LAK on r2SCAN geometries run on gallium zinc oxide (amorphous, 5 Ga per 1 Zn), Ga atom (bonded to 5 O; 3.85 Å from the defect) at an O vacancy with one H 2.4 Å away (charge -1; as H on metal; the missing O was bonded to 3 Ga; the metals nearest to the vacant site are Ga at 1.5 Å, Ga at 1.7 Å, Ga at 2.1 Å, Ga at 3.1 Å and Zn at 3.4 Å) (remark: such values missed their lab check; a learned potential made the glass; metals trap two of the electrons; the sign means little, as η is near 1) finished: nuclear quadrupole coupling constant C_Q of ⁷¹Ga = -8.1 MHz
LAK on r2SCAN geometries run on amorphous Ga2O3, Ga atom (bonded to 4 O; 3.33 Å from the defect) at an O vacancy holding one H (charge -1; as H on metal; the missing O was bonded to 3 Ga; nearest metals Ga at 1.6 Å, Ga at 1.9 Å, Ga at 2.1 Å, Ga at 3.2 Å and Ga at 3.4 Å) (remark: such values missed their lab check; a learned potential made the glass; metals trap two of the electrons) finished: nuclear quadrupole coupling constant C_Q of ⁷¹Ga = 33.4 MHz
HSE06 on r2SCAN geometries run on indium gallium oxide (amorphous, 3 In per 1 Ga), Ga atom (bonded to 4 O at 1.81 to 1.93 Å), defect-free quenched configuration #5 (remark: such values missed their lab check; a learned potential made the glass; the sign means little, as η is near 1) finished: nuclear quadrupole coupling constant C_Q of ⁷¹Ga = 18.3 MHz
HSE06 on r2SCAN geometries run on amorphous In-Ga oxide (In:Ga = 1:2), Ga atom (bonded to 5 O; to 6 O without the defect; 2.01 Å from the defect) at an O vacancy (charge +2; the missing O was bonded to 2 In and 1 Ga; nearest metals Ga at 2.0 Å, In at 2.1 Å, In at 2.5 Å, In at 3.0 Å and In at 3.2 Å) (remark: such values missed their lab check; a learned potential made the glass; the sign means little, as η is near 1) finished: nuclear quadrupole coupling constant C_Q of ⁷¹Ga = -17.5 MHz
LAK on r2SCAN geometries run on gallium zinc oxide (amorphous, 2 Ga per 1 Zn), Ga atom (bonded to 4 O and 1 H; to 5 O without the defect; 1.83 Å from the defect) at an O vacancy holding one H (charge +1; as H on metal; the missing O was bonded to 3 Ga; nearest metals Ga at 1.8 Å, Ga at 1.9 Å, Ga at 2.9 Å, Ga at 3.5 Å and Zn at 3.5 Å) (remark: such values missed their lab check; a learned potential made the glass) finished: nuclear quadrupole coupling constant C_Q of ⁷¹Ga = 30.4 MHz
LAK on r2SCAN geometries run on indium gallium oxide (amorphous, 1 In per 5 Ga), Ga atom (bonded to 5 O; 3.52 Å from the defect) at an O vacancy holding one H (charge -1; as H on metal; the missing O was bonded to 1 In and 2 Ga; nearest metals Ga at 1.7 Å, In at 1.8 Å, Ga at 2.2 Å, Ga at 3.2 Å and Ga at 3.3 Å) (remark: such values missed their lab check; a learned potential made the glass; metals trap two of the electrons, and in HSE06 such forms are almost never as stable as charge +1) finished: nuclear quadrupole coupling constant C_Q of ⁷¹Ga = 17.4 MHz
LAK on r2SCAN geometries run on amorphous InGaZnO_x (In/Ga/Zn molar ratio 1/4/1), Ga atom (bonded to 4 O; 2.96 Å from the defect) at an O vacancy (charge +2; the missing O was bonded to 2 Ga and 1 Zn; nearest metals Ga at 1.6 Å, Ga at 2.4 Å, Zn at 2.7 Å, Ga at 3.0 Å and Ga at 3.5 Å) (remark: such values missed their lab check; a learned potential made the glass; includes a lasting rearrangement of the glass) finished: nuclear quadrupole coupling constant C_Q of ⁷¹Ga = -12.1 MHz
HSE06 on r2SCAN geometries run on amorphous In-Ga-Zn oxide (In:Ga:Zn = 2:1:2), Ga atom (bonded to 4 O; 3.20 Å from the defect) at an O vacancy holding one H (charge +1; as H on metal; the missing O was bonded to 2 In and 1 Ga; nearest metals In at 2.0 Å, Ga at 2.0 Å, In at 2.1 Å, Ga at 3.2 Å and Zn at 3.6 Å) (remark: such values missed their lab check; a learned potential made the glass; includes a lasting rearrangement of the glass) finished: nuclear quadrupole coupling constant C_Q of ⁷¹Ga = 32.0 MHz
DFT-r2SCAN run on indium gallium oxide (amorphous, 2 In per 1 Ga), Ga atom (bonded to 5 O at 1.90 to 2.10 Å), defect-free quenched configuration #4 (remark: such values missed their lab check; a learned potential made the glass) finished: nuclear quadrupole coupling constant C_Q of ⁷¹Ga = 26.0 MHz, asymmetry parameter of the nuclear quadrupole interaction = 0.26
LAK on r2SCAN geometries run on amorphous InGaZnO_x (In/Ga/Zn molar ratio 5/1/6), Ga atom (bonded to 5 O; to 4 O without the defect; 2.70 Å from the defect) at interstitial H (charge -1; as a hydroxyl; nearest metals Zn at 2.5 Å, Zn at 2.6 Å, Ga at 2.7 Å, In at 2.7 Å and In at 2.8 Å) (remark: such values missed their lab check; a learned potential made the glass; it may ionize in a larger cell; metals trap two of the electrons, and in HSE06 such forms are almost never as stable as charge +1; includes a lasting rearrangement of the glass) finished: nuclear quadrupole coupling constant C_Q of ⁷¹Ga = 21.5 MHz
DFT-r2SCAN run on InGaZnO4 with an amorphous structure, Ga atom (bonded to 4 O; 3.54 Å from the defect) at an O vacancy (charge +2; the missing O was bonded to 1 In, 1 Ga and 2 Zn; nearest metals Zn at 2.2 Å, Zn at 2.4 Å, Ga at 2.5 Å, In at 2.6 Å and Ga at 3.5 Å) (remark: such values missed their lab check; a learned potential made the glass) finished: nuclear quadrupole coupling constant C_Q of ⁷¹Ga = -6.2 MHz, asymmetry parameter of the nuclear quadrupole interaction = 0.56
LAK on r2SCAN geometries run on gallium zinc oxide (amorphous, 1 Ga per 5 Zn), Ga atom (bonded to 4 O; 2.53 Å from the defect) at interstitial H (charge +1; as a hydroxyl; nearest metals Zn at 2.5 Å, Ga at 2.5 Å, Zn at 2.5 Å, Zn at 2.6 Å and Zn at 2.7 Å) (remark: such values missed their lab check; a learned potential made the glass) finished: nuclear quadrupole coupling constant C_Q of ⁷¹Ga = 26.9 MHz